First-principles data

alpha-gallium(III) nitride, nitrogen on the gallium site, charge +3, spin 1/2, about Cs symmetry, nucleus: N with 4 Ga at 1.93 to 1.96 Å, 2.98 Å from the atom with the most spin, mean of 2 alike
functional: HSE
PAW-sphere p spin population of the atom: 0.030 electrons

reaction Ir(cyclo[CH2CHCHCHCHCH])(EtCp)* → Ir(EtCp)* + cyclo[CH2CHCHCHCHCH]* on Ir(211)
functional: rev-vdW-DF2
remark: this method puts whole depositions too far uphill
energy change of the surface reaction, each species adsorbed on its own: -0.75 eV

gaseous LaBr, name: lanthanum monobromide
functional: CCSD(T)//ωB97X-D3(BJ)
remark: not checked against measurements
vertical detachment energy of the anion: 1.17 eV

gas-phase dissociation Mo(tBu)F5 → MoF5 + tBu
functional: r2SCAN-D4//ωB97X-D3(BJ)
remark: not checked against measurements
BDE at 0 K: 1.10 eV

the reaction AlH2F* → AlHF* + H* on Al/Ir-terminated IrAl(110)
functional: RPBE//rev-vdW-DF2
remark: a bond is so stretched that an adsorbate may be little more than its pieces
intrinsic activation energy of the surface step, from the adsorbed reactant: 0.11 eV

gas-phase dissociation TeMe(SiH3) → TeMe + SiH3
functional: B2GP-PLYP-D3(BJ)//ωB97X-D3(BJ)
remark: not checked against measurements
BDE at 0 K: 2.59 eV

HZO [Pc, no. 7], gallium atom occupying a hafnium lattice site, net spin 2 μB at charge +1 and 1 μB at charge 0, in a metastable form at charge 0
functional: DD-r2SCAN
remark: the same atoms are lower as another defect; the host itself traps this carrier about as well
E(+1/0) - E$_{VBM}$: 1.10 eV
E$_{CBM}$ - E(+1/0): 5.23 eV

amorphous InGaZnO4 with 6.9 OH per nm², surface Ga atom (bonded to 4 O, and to O of the adsorbate; 2.3 Å below the adsorbate-free surface's top heavy atom) beside intact adsorbed iPrOH, coverage 0.86 per nm²
functional: HSE06 ΔSCF on r2SCAN+rVV10 geometries
remark: its lab check passed, but had no case like this; one small patch, and a learned potential made the glass; the surface is metastable, as it has a lower form; its calibration, in a metal, may not carry over
BE(Ga 2p3/2) relative to E$_{vac}$ of the surface prior to adsorption (single-line experimental calibration): 1122.41 eV

the gas-phase reaction GaMe2(tBu) → GaMe2 + tBu
functional: r2SCAN-D4//PBE0-D3(BJ)
remark: not checked against measurements
bond dissociation enthalpy (BDE) at 298 K: 236.1 kJ mol⁻¹

rhombohedral BTO, copper at an interstitial site
functional: HSE
nearest-neighbour Cu–O distance, charge state +3: 1.82 Å
nearest-neighbour Cu–O distance, charge state +2: 1.92 Å
nearest-neighbour Cu–O distance, charge state +1: 2.01 Å

splitting of chemisorbed SiH$_3$I into adsorbed SiH$_3$ and an iodine adatom on Si-terminated WSi$_2$(112) with the tetragonal structure
functional: rev-vdW-DF2
remark: this method missed its lab check
intrinsic activation energy of the surface step, from the adsorbed reactant: 0.11 eV
transition-state energy referenced to the vapour-phase reactant: -0.38 eV

Si$_{0.5}$Ge$_{0.5}$(100)-(2×1):Cl (1 Cl per dimer atom), SiH2Cl2 adsorbed, 1.22 nm² cell, gas at 10 Pa
functional: transition-state theory on r2SCAN+rVV10
remark: not checked against measurements; one random arrangement of the alloy
log10 of the equilibrium site occupancy (fraction of sites) by the intact molecule at 250 °C, neglecting reactions: -9.8

Si(CH3)2* dissociation into SiCH3* and CH3* on W(110)
functional: RPBE//rev-vdW-DF2
remark: not checked against measurements
energy change of the surface reaction, each species adsorbed on its own: -0.95 eV

scandium-doped wurtzite AlN (25% of cation sites), (0001) film at -2% biaxial strain, one quasi-random Al36Sc12N48 cell, single domain
functional: GGA-PBEsol
remark: not checked against measurements
elastic constant C$_{11}$: 333 GPa
elastic constant C$_{12}$: 162 GPa
elastic constant C$_{13}$: 132 GPa
elastic constant C$_{33}$: 278 GPa
elastic constant C$_{44}$: 85 GPa

free-standing (110) film of 5 cation layers cut from zinc blende (F-43m) ZnO, indexed on a 4.5 × 4.5 × 4.5 Å cell, bare
functional: r2SCAN+rVV10
remark: not checked against measurements
magnitude of the lateral cation–anion polar displacement at the film's mid-thickness: 0.044 Å
absolute out-of-plane polar displacement of the cations with respect to the anions at mid-film: 0.000 Å

cyclo[CH2CH2CH2CHCH] adsorbed on Si-terminated C49-TiSi2(021) (axes a < c < b)
functional: rev-vdW-DF2
change in zero-point energy upon adsorption: 0.03 eV
Bader net charge Q$_{ads}$: -1.15 e
ΔΦ (after minus before adsorption) at one adsorbate per 1.36 nm²: -0.55 eV
wavenumber of the stiffest harmonic adsorbate mode: 2995 cm-1

zinc blende cadmium sulphide, silicon at an interstitial site, in the growth that favours it most, with chemical potentials relative to the elements of 0 eV for Si
functional: r2SCAN with HSE06 band edges
remark: a lower state may be missing; the guest may have taken a host atom's site; not checked against measurements
formation energy at the VBM for charge state +2: 0.01 eV
defect formation energy with E$_F$ halfway between the VBM and CBM: 2.12 eV

metathesis reaction BBr$_3$ + BH$_3$ → BHBr$_2$ + BH$_2$Br in the gas phase
functional: PW6B95-D3(BJ)//ωB97X-D3(BJ)
remark: not checked against measurements
heat of reaction ΔH at 298 K: -29.0 kJ mol⁻¹

Mn in place of Hf at the 180° domain wall on (010) in polar orthorhombic (Pca21) Hf0.5Zr0.5O2, with the tetragonal pattern reversed and the polar layers in register, which is locally Pbca, cations ordered in planes that alternate along c, charge 0, defect at (0, 0, 0) of the non-polar parent's cell, one defect per 53 Å² of wall, wall moving with oxygen crossing the cation plane
functional: r2SCAN+rVV10
remark: not checked against measurements
energy barrier for the domain wall to step through the defect in the easier direction: 0.795 eV
ΔE‡ of the domain-wall step through the defect, harder direction: 1.037 eV
highest overall energy barrier for domain-wall motion past the defect in the easier direction: 1.063 eV
maximum cumulative energy rise as the domain wall passes the defect, harder direction: 1.064 eV
domain-wall motion barrier without the defect, for the same wall area: 0.743 eV

Ag_2/ML-WS$_2$ (ML = monolayer), lowest heaped or upright form
functional: r2SCAN+rVV10
minimum Ag-Ag interatomic distance in the cluster: 2.54 Å
shortest interatomic distance to S in the surface: 2.51 Å
total Bader charge of the cluster: 0.05 e
Hirshfeld-partitioned net spin moment on the supported cluster: 0.0 μB
binding energy of the cluster to the surface, relative to the free cluster in the same frozen geometry (positive if bound): 0.78 eV

extra zinc atom in phosphosilicate glass with a 1:8 P-to-Si ratio, charge +2, Fermi level at mid-gap, mean over cells' lowest sites
functional: HSE06 on r2SCAN geometries
remark: not checked against measurements; the glass is a bond-switching model
dissolution energy with respect to a free Zn atom: 0.42 eV

diamond (carbon), substitutional magnesium, charge -2, no free-carrier scattering, 1e20 defects/cm³
functional: PBEsol (partly with r2SCAN force constants) + T-matrix and Boltzmann transport
remark: the same calculation in r2SCAN missed its lab check on dopants that give free carriers; from a small supercell, whose images affect the defect strongly
decrease in the lattice contribution to the thermal conductivity at 300 K: 71 %
extra thermal resistivity at T = 300 K: 1.1 m K/kW

nickel monoaluminide [Pm$\bar{3}$m, no. 221], substitutional Si on the Ni sublattice at an anti-phase boundary on (112), with a shift of 1/2[11-1]
functional: PBEsol on r2SCAN geometries
remark: not checked against measurements; may be too low, as whole planes slid
segregation energy at the site closest to the fault plane (negative = bound): -1.200 eV

H-terminated Si(100)-(2×1) (one H per dimer atom), Cl atom (bonded to Si of the surface; one of 2 alike) of reacted Cl2 (split into 2 × Cl (on Si)), coverage 0.85 per nm²
functional: r2SCAN+rVV10
remark: other products may be lower
r(Cl_ads–Si_surf): 2.08 Å
z coordinate relative to the highest non-hydrogen atom of the slab without adsorbate: 1.5 Å